Simulation summary

With DFT (r2SCAN), we obtain for Cl on O's site next to F on O's site in monoclinic ZrO2 (P21/c) (charge 0, on the O site with 3 Zr at 2.05 to 2.16 Å) a Bader charge of Zr (one atom 3.7 Å from the defect's centre) of 2.60 e, a Bader charge of O (one atom 4.0 Å from the defect's centre) of -1.36 e, a Bader charge of Zr (one atom 4.2 Å from the defect's centre) of 2.50 e, a Bader charge of Zr (one atom 5.0 Å from the defect's centre) of 2.53 e and a Bader charge of O (one atom 5.6 Å from the defect's centre) of -1.34 e.